## Mn<sub>2</sub>NiCd (P4/mmm), constrained to the Mn<sub>2</sub>NiAg lattice
DFT-LDA results
magnetic moment: 1.78 μB/atom

## Co<sub>4</sub>AlSiO<sub>8</sub> (F-43m), +2.4% axial strain along [111] at fixed cross-section
DFT (PBE) results
magnetic moment: 0.93 μB/atom

## VSSe (P-6m2), constrained to the MoSSe lattice
PBE+D3(BJ) results
magnetic moment: 0.27 μB/atom

## RhCu (Pmma), +2.4% axial strain along [010] at fixed cross-section
DFT (PBEsol) results
magnetic moment: 0.38 μB/atom